Sc2ZrP2 [P4/mbm] | DFT (r2SCAN) | L* (CIELAB colour): 72 | CIELAB a* (+ red, − green): -1 | colour coordinate b*: 4 | C*: 4
TlH2Br3 [C2/c] | r2SCAN+rVV10 shifted to the HSE06 gap | refractive index at 589 nm normal to the ab plane: 1.91 | index of refraction for a-polarized light (589 nm): 2.15 | refractive index along the b axis at 589 nm: 2.21
Ba2ZnGa7 [P-4m2] | DFT (r2SCAN) | avg. Bader charge (Ba): 1.20 e | avg. Bader charge (Zn): -0.14 e | avg. Bader charge (Ga): -0.32 e
YHg2 [P6/mmm] | DFT (r2SCAN) | net magnetic moment μ: 0.1 μB/atom
LaY2ScSb4 [P2/m] | r2SCAN+rVV10 | avg. Bader charge (La): 1.54 e | avg. Bader charge (Y): 1.73 e | avg. Bader charge (Sc): 1.62 e | avg. Bader charge (Sb): -1.66 e
CsK2In3Br6 [C2/m] | r2SCAN+rVV10 | abs(CQ) for K: 0.774 MHz | highest pure quadrupole resonance frequency of potassium: 0.409 MHz
La3RhPt8 [R-3m] | DFT (r2SCAN) | mean ε2 over 800–2500 nm (interband only, no Drude term): 46
CuFeCm2O6 [P21/c] | r2SCAN+U | electron DOS mass mde: 3.9 m₀ | Nc at 300 K: 1.9e+20 cm^-3 | energy difference from the first conduction band to the next with the same spin: 0.00 eV | energy separation to the opposite-spin conduction band minimum: 1.53 eV | hole mass: 2.1 m₀ | valence-band density-of-states effective mass: 4.9 m₀
TlCuScBr6 [C2] | r2SCAN+rVV10 shifted to the HSE06 gap | long-wavelength limit of the optical refractive index n∞: 2.29 | ε_inf: 5.22 | index of refraction at 589 nm: 1.90 | zero-frequency electronic birefringence Δn(0): 0.214 | Δn at 589 nm: 0.399 | direct absorption edge (α = 1 μm⁻¹): 1.41 eV
Sr2Ca3LaTe6 [C2/m] | r2SCAN+rVV10 | ρλ product along the least favorable axis: 68.7 ×10⁻¹⁶ Ω m²
RaSr3Ti4O12 [P4/mmm] | hybrid DFT (HSE06) | calculated E_gap with SO coupling: 3.19 eV
ScMgPtGa [F-43m] | DFT (r2SCAN) | shear modulus G: 38.2 GPa | E-modulus: 102 GPa | transverse contraction ratio: 0.34 | density: 8.06 g/cc | hydrostatic bulk modulus: 106 GPa | elastic anisotropy index Aᵁ: 3.1